Calculated properties

Compound & Functional & Remark & ΔE$_{f}$ (ML 3) per atom vs. unstrained bulk metal [eV] \\
\hline
pseudomorphic cobalt on rhodium (110) & DFT (PBEsol) & the same calculation in r2SCAN+rVV10 missed its lab check on wetting; two layers have merged into one denser, buckled layer & -0.13 \\
pseudomorphic Fe on Co(0001) & rev-vdW-DF2 & the same calculation in r2SCAN+rVV10 missed its lab check on wetting & 0.15 \\
pseudomorphic Cu on bare cubic TaN(100) & r²SCAN+rVV10 & this method missed its lab check on wetting; includes a change of the substrate itself; a form with a torn or sheared substrate is lower; a soft, vacancy-free slab, unlike the real crystal; the slab's layers can slide, which moves energies by 0.2 eV & 0.09 \\
pseudomorphic V on Fe(100) & r²SCAN+rVV10 & this method missed its lab check on wetting; the program warned about an electronic state & 0.05 \\
pseudomorphic Ru film on the bare cubic TaN(100) surface & RPBE & the same calculation in r2SCAN+rVV10 missed its lab check on wetting; includes a change of the substrate itself; a form with a torn or sheared substrate is lower; a soft, vacancy-free slab, unlike the real crystal; the slab's layers can slide, which moves energies by 0.2 eV & 0.22 \\